When Mg substituting for In (next to 3 P and 1 Sb) in In2GaP2Sb (space group Cm) (1 in 12) is calculated with r2SCAN+SOC, the substitutional energy is -0.37 eV.
When the (100) surface of VMoTaO6 (space group P-421m) (7.1 Å film) is calculated with hybrid DFT (HSE06), the CBM depth below vacuum is 4.93 eV.
We ran PBEsol+U+D3 on an In dopant on a Mg site in MgHgO$_2$ (space group R$\bar{3}$m) (1 in 13) and found that its theoretical maximum bandgap in the neighbourhood of the Fermi energy is 1.654 eV and its theoretical ε(lowest unoccupied) − ε(highest occupied) is 0.000 eV.
We ran DFT (r2SCAN) on CaMgAgGa(110) surface (space group F$\bar{4}$3m) (7.3 Å film) and found that its surface energy per unit area is 0.76 J/m².
When TaNbW$_2$S$_8$ (space group P$\bar{6}$m2) is calculated with DFT (r2SCAN), the DOS within ~0.4 eV of E$_F$ is 0.346 states/eV per atom.
We ran hybrid DFT (HSE06) on a Se dopant on an O site (next to 1 Ge and 1 Si) in GeSiN$_2$O (space group Pc) (1 in 8) and found that its cell length a is 5.136 angstrom, its unit-cell parameter b is 8.179 angstrom, its c-axis lattice parameter is 5.769 angstrom, its average bond length at the dopant site (2 nearest neighbors) is 2.237 angstrom and its ΔV/V (per-atom volumes) is 2.470 %.
When the neutral N vacancy (next to 4 Nb and 2 Ta) in TaNb$_3$N$_4$ (space group Amm2) (24-atom cell, from the pure elements) is calculated with TM (remark: doubtful: it includes the strain energy of another functional's geometry), the defect formation enthalpy ΔH$_f$ is 4.72 eV.
We ran AM05 on BaSr$_2$Ca$_4$(11$\bar{2}$0) surface (space group P3m1) (8.0 Å film) (remark: doubtful: it includes the strain energy of another functional's geometry) and found that its surface energy per unit area is 0.62 J/m².
When Sr$_3$Au$_2$Ge$_2$(001) surface (space group C2/m) (21.7 Å film) is calculated with optPBE-vdW (remark: doubtful: it includes the strain energy of another functional's geometry), the surface energy per unit area is 0.83 J/m².
We ran DFT (r2SCAN) on the neutral Y vacancy in Y$_2$ZnAl (space group P4/mmm) (32-atom cell, from the pure elements) and found that its defect formation enthalpy ΔH$_f$ is 2.34 eV.
When Ru$_2$CoNiAl$_4$(100) surface (space group I4/mmm) (10.4 Å film) is calculated with DFT-PBEsol, the WF is 4.87 eV.
When Pd$_2$GeSi (space group P4mm) is calculated with DFT-PBEsol, the DOS within ~0.4 eV of E$_F$ is 0.276 states/eV per atom.